Computed values

Co_i in luzonite-type Ga3AlAs4 (an ordered alloy) was studied in r²SCAN with HSE06 band edges (remark: a lower state may be missing), where its highest stable charge equals 1 e. the gas-phase protolysis MoH2Cp2 + H2O2 → MoH(OOH)Cp2 + H2 was studied in transition-state theory with Eckart tunneling on PBE0-D3(BJ)//ωB97X-D3(BJ) (remark: the same calculation in ωB97M-V missed its lab check on rates), where its log10 of the rate constant in cm³ molecule⁻¹ s⁻¹ (100 °C, high-pressure limit) equals -40.7, its log10 of the rate constant in cm³ molecule⁻¹ s⁻¹ (200 °C, high-pressure limit) equals -35.0, its log10 of the rate constant in cm³ molecule⁻¹ s⁻¹ (300 °C, high-pressure limit) equals -31.2 and its log10 of the rate constant in cm³ molecule⁻¹ s⁻¹ (400 °C, high-pressure limit) equals -28.5. layered hexagonal (held flat) GaN with Mg on 12.5% of the cation sites and W on 4.17% of the cation sites (stress-free, one quasi-random Ga40Mg6W2N48 cell) was studied in r²SCAN+rVV10, where its effective coordination number of N equals 3.7 and its mean bond length of N equals 1.963 Å. Within HSE, Ti_Al + H near the interface of amorphous Al2O3 on amorphous InGaZnO4 (1.3 Å into the amorphous Al2O3 from interface 1) (remark: one site in one model; the passivant doesn't stay bonded at the defect; its depth differs with its charge; not checked against measurements) is found to have a passivation reaction energy (negative if exothermic) exchanging atoms with H2 molecules (Fermi level at mid-gap of amorphous InGaZnO4) of -1.71 eV. Within harmonic transition-state theory on rev-vdW-DF2, H transfer from adsorbed CH3CH(CH3)OH to the surface, leaving adsorbed CH3CH(CH3)O, on Ir(111) already bearing 1.9 MeCp ligands per square nanometer (1.61 nm² cell) (remark: this method missed its lab check on clean surfaces' barriers; any barrier to entering the layer is left out; may be too fast, as any rise to the separated fragments isn't counted) is found to have a log10 of the reaction probability per collision from the gas (300 °C, if the layer doesn't block it) of -3.0. Within HSE06 ΔSCF on r²SCAN+rVV10 geometries, a C atom (in C7H12NOZr; bonded to 3 H and N; one of 2 alike) of the adsorbed product of the step O-Zr(C5H5)(NMe2)2* + H2O → O-Zr(C5H5)(NMe2)(OH)* + HNMe2 (earlier: ZrCp(NMe2)3 binds at O-H and loses NMe2 as HNMe2) on amorphous Ta2O5 surface with OH at an areal density of 4.7 nm⁻² (coverage 0.79 per nm²) (remark: its lab check passed, but had no case like this; one small patch, and a learned potential made the glass; the surface is metastable, as it has a lower form; the product may have lower forms) is found to have a core-level C 1s binding energy (from the vacuum level of the adsorbate-free surface, calibrated to one measured line) of 290.50 eV. The band of the bend of OH bonded to Si (the higher in wavenumber of 2 such; one mode per cell) at the reacting site after the step O-H* + Hf(OMe)4 → O-Hf(OMe)3* + MeOH on α-cristobalite SiO2(101) with a single-silanol density of 4.9 nm⁻² (1.6 nm² cell) was studied in r²SCAN+rVV10 (remark: not checked against measurements; the product may have lower forms), where its infrared intensity (per cell, field normal to the surface) equals 0.3 km/mol. Within LAK on r²SCAN geometries, an O atom (bonded to 3 In and 1 Zn; 3.34 Å from the defect) at interstitial H (charge +1; as a hydroxyl; nearest metals Zn at 2.5 Å, In at 2.5 Å, Ga at 2.7 Å, In at 2.7 Å and In at 2.9 Å) in amorphous oxide with a metal composition of In:Ga:Zn = 2:1:1 (remark: such values missed their lab check; a learned potential made the glass; includes a lasting rearrangement of the glass) is found to have a quadrupole coupling C_Q of ¹⁷O of 3.08 MHz. 2H-MoS2 (P63/mmc) with Re on 2% of the Mo sites (3.7×10²⁰ cm⁻³) (bulk layered crystal, periodic array of neutral dopants, at the undoped r2SCAN+rVV10 lattice, no spin-orbit coupling) was studied in r²SCAN on r²SCAN+rVV10 geometries (remark: the same calculation in HSE06 missed its lab check), where its calculated change in the band gap (undoped host with as many electrons in jellium) equals -0.002 eV. one Au atom on free-standing monolayer 1H-MoS2 with two S vacancies, one in each face and as close as they can be, at 4% biaxial tension was studied in rev-vdW-DF2 on r²SCAN+rVV10 geometries (remark: not checked against measurements; leaving the opening costs more), where its barrier to pass through the sheet from where it lands equals 1.21 eV. A Zn atom (bonded to 4 O at 1.92 to 2.13 Å) in amorphous Ga-Zn oxide (Ga:Zn = 1:5) (defect-free, quenched sample 4) was studied in HSE06 on r²SCAN geometries (remark: such values missed their lab check; a learned potential made the glass), where its quadrupole coupling C_Q of ⁶⁷Zn equals 21.0 MHz. Within ωB97M-V/SMD//B3LYP-D4, the aqueous reaction NH2OH + H16Si10 (SMILES [SiH2]1[SiH]2[SiH2][SiH]3[SiH2][SiH]1[SiH2][SiH]([SiH2]2)[SiH2]3) → H17NOSi10 (SMILES NO[SiH]1[SiH]2[SiH2][SiH]3[SiH2][SiH]([SiH2]2)[SiH2][SiH]1[SiH2]3) + H2 (undissociated molecules at 1 mol/L in pure water, no explicit solvent) (remark: checked against only a few measurements) is found to have a Gibbs energy of reaction at 25 °C of -39.8 kJ/mol and an electronic energy of reaction of -44.2 kJ/mol. Within transition-state theory on RPBE with PBEsol's prefactor, Zr/Ti(0001) (single adatom, B step, triangular microfacet) (remark: the same calculation in r2SCAN+rVV10 missed its lab check on barriers) is found to have a rate per path of hopping along the step's foot (25 °C) of 5.5e+07 s⁻¹, a rate per path of hopping along the step's foot (100 °C) of 4.5e+08 s⁻¹, a rate per path of hopping along the step's foot (250 °C) of 4.9e+09 s⁻¹ and a rate per path of hopping along the step's foot (400 °C) of 1.9e+10 s⁻¹. Within r²SCAN+rVV10, the etch step (*Ge)SiCl3 + *Ge-Cl → *Ge + *Ge + SiCl4(g) (SiCl4 leaving, with a neighbour's Cl; once the site has reacted with 2 Cl2) on (100) surface of Si0.5Ge0.5 in the 2×1 reconstruction with one Cl at each end of every dimer (at the Si that starts bonded to Cl at 2.07, Cl at 2.07, Cl at 2.08, Cl at 2.68 and Ge at 2.55 Å, whose 2.55 Å bond breaks, 1.22 nm² cell) (remark: includes the strain of a crowded layer; one random arrangement of the alloy) is found to have a zero-point correction to the activation barrier of -0.01 eV. Within PBE0-D3(BJ)/SMD//B3LYP-D4, HO2⁻-induced Ta–O scission in TaO(OH)2-OTaO(OH)2 (a cluster mimicking Ta2O5) in aqueous medium via a pathway that preserves the reagent's O–O bond (3 further explicit waters, etchant at 1 mol/L, a path on which the metal first binds the new group) (remark: this method missed its lab check; no saddle was found, so a constrained structure stands in for it; includes the metal's uptake of water; the metal may hold too few waters; forms with a further bridge, which can be much lower, were left out) is found to have a Gibbs energy of the fifth transition state relative to the separated reactants (Ta-O breaks, 25 °C) of -81.9 kJ/mol. Within HISS, interstitial O near the interface of amorphous HfO2 on amorphous InGaZn4O7 (0.1 Å into the amorphous InGaZn4O7 from interface 2, bonded to 2 O at charge +2, bonded to 1 Ga + 1 Hf + 1 Zn at charge -2, Fermi level at the VBM of amorphous InGaZn4O7, against O2 molecules) (remark: one site in one model; not converged with the cell's size; not checked against measurements) is found to have a formation energy (charge -2) of 5.19 eV.